| Crystal | Symmetry | System | Theory | Remark | Result |
|---|---|---|---|---|---|
| Mn2Co4Au2N | I4/mmm | - | PBEsol | - | density of states within about 0.4 eV of the Fermi level 0.866 states/eV per atom; spin polarisation near the Fermi level -14.48 %; largest spin moment on one atom 2.608 μB |
| PdAuSb2 | - | (10-10) slab, about 15 Å thick, with Sn for the outermost Sb | HSE06 | - | density of states within about 0.2 eV of the Fermi level 0.345 states/eV per atom |
| Y3Sc4InN8 | P-4m2, no. 115 | neutral missing Sc atom (v_{Sc}) (site 1 of 3), 32-atom cell, from the pure elements | vdW-DF-C09 | doubtful: it includes the strain energy of another functional's geometry | formation energy 9.53 eV |
| In6GaBi2 | C2/m, no. 12 | (001) slab, 7.9 Å film | r²SCAN | - | work function 3.78 eV |
| RbBaBr3 | Pmmn, no. 59 | Cs on the Rb site (Cs_{Rb}), 1 in 6 | PET-OMat-S (machine-learned potential) | - | substitution energy -0.16 eV |
| TiMoAl6 | P4/mmm, no. 123 | Ge on the Al site (Ge_{Al}) (next to 8 Al and 4 Ti), 1 in 24 | r²SCAN | - | lattice constant a 3.788 Å; lattice constant c 8.432 Å; mean distance from the doped site to its 12 nearest neighbours 2.777 Å; change in volume per atom -0.061 % |
| Y4ScSb5 | - | (100) slab, about 14 Å thick ({310} on the underlying cubic axes), with La for the outermost Y | PBEsol | - | calculated band gap 0.00 eV |
| Ga3PAs2 | P3m1, no. 156 | - | DD-RSH-CAM | - | calculated widest gap near the Fermi level 1.644 eV; calculated gap between filled and empty levels 1.644 eV |
| As2Sb2Te3 | C2/m, no. 12 | - | rVV10 | - | volume 30.4 Å³/atom |
| Fr8Pd4SbAs3 | Imm2 | - | PET-MAD-S 1.6 (machine-learned potential) | - | transverse speed of sound in a polycrystal 0.936 km/s; elastic Debye temperature 93.91 K |
| TaVO5 | P4/n, no. 85 | - | TM | - | formation energy -2.59 eV/atom |
| MgMnF4 | C2/c, no. 15 | (001) slab, 7.3 Å film | HISS | - | net magnetic moment 0.83 μB/atom |
| CaZn | Pm-3m, no. 221 | (110) slab, 20.4 Å film | mBEEF | doubtful: it includes the strain energy of another functional's geometry | surface energy 0.70 J/m2 |
| ordered Ag5Te2Se0.5S0.5 | C2, no. 5 | - | PBEsol | - | calculated band gap 0.00 eV |
| Sr2CrN3 | P-1, no. 2 | (001) slab, 12.1 Å film | r2SCAN+rVV10 | - | calculated smallest direct gap 1.288 eV |
| Ti3Sn | Pm-3m | Ga substituting for Sn, 1 in 8 | r²SCAN | - | density of states within about 0.4 eV of the Fermi level 1.322 states/eV per atom |
| Br4I3Cl | Imm2, no. 44 | - | rev-vdW-DF2 | - | mean electron effective mass 0.94 m_e |
| Y2AgGa9 | P4/mmm, no. 123 | neutral Ag on the Y site (Ag_{Y}), 24-atom cell | r²SCAN | - | density of states within about 0.4 eV of the Fermi level 0.341 states/eV per atom |
| Ga2PAs | - | (0001) film, about 13 Å thick, with In for the outermost Ga | PBEsol | - | calculated band gap 0.00 eV |
| Sn2Ge3SeTe4 | R3m | (11-20) surface, 8.7 Å film | SCAN+rVV10 | doubtful: it includes the strain energy of another functional's geometry | surface energy 0.41 J/m2 |
| MgSiSbAs | I212121, no. 24 | - | r²SCAN | - | bulk modulus 55 GPa |
| TiRhAl5 | P4/mmm, no. 123 | - | LDA | - | density of states within about 0.4 eV of the Fermi level 0.407 states/eV per atom |
| HfScNbB6 | P-6m2 | - | PBEsol | - | longitudinal speed of sound in a polycrystal 8.939 km/s; transverse speed of sound in a polycrystal 5.815 km/s; elastic Debye temperature 898.4 K |
| Ti5TaSb2 | P-4m2, no. 115 | - | r²SCAN | - | density of states within about 0.4 eV of the Fermi level 1.298 states/eV per atom |